With DFT-r2SCAN, we obtain for Sc2Pd (space group Pnma) a hyperbolic bandwidth of 0.00 eV and a mean imaginary part of the interband dielectric function from 800 to 2500 nm of 31.

With r2SCAN + spin-orbit coupling, we obtain for trigonal CaTiSeO₆ (space group #163) a magnitude of the valence-band spin splitting of 0.00 meV, a valence-band spin-splitting coefficient α of 0.00 eV Å, a CB spin splitting of 0.00 meV and a SOC-induced spin-splitting parameter α (conduction band) of 0.00 eV Å.

With DFT-r2SCAN, we obtain for orthorhombic Li₂O₂ (space group #71) an effective electron mass in the b direction of 0.31 mₑ, an electron effective mass me* along the a direction of 1.9 mₑ and an electron effective mass me* along the c direction of 5.5 mₑ.

Calculations on rhombohedral Cs₄PtP₂ (space group #166) with r2SCAN+rVV10 yield a mh (∥ ab) of 4.7 mₑ and a hole effective mass along the c axis of 2.8 mₑ.